First-principles data

Within DFT-LDA, V_Mg (q = 0) in Al3RhMg2 in P6_3/mmc (36-atom cell, chemical potentials of the pure elements) (remark: doubtful: it includes the strain energy of another functional's geometry) is found to have a formation energy E_f of 1.78 eV.

Within r²SCAN, Mo substituting for Bi (site 1 of 2) in La8SnBi4Te3 in R-3m (1 in 8) is found to have a length of lattice vector a of 9.301 Å, a lattice parameter c of 22.76 Å, a mean distance between the dopant and its 6 nearest neighbours of 3.028 Å and a volume change per atom of -0.830 %.

Within r²SCAN, Au_Mg in Zn3MgSSe3 in Cm (1 of 4 replaced) is found to have a length of lattice vector a of 14.76 Å, a b of 4.000 Å, a lattice parameter c of 6.916 Å, a mean distance between the dopant and its 4 nearest neighbours of 2.528 Å and a volume change per atom of -0.202 %.

Within GAM, the (10-10) surface of Al3NiY3Ge2 in P-62m (film 11.9 angstroms in thickness) is found to have an electronic density of states near the Fermi level (within about 0.2 eV) of 0.406 states/eV per atom.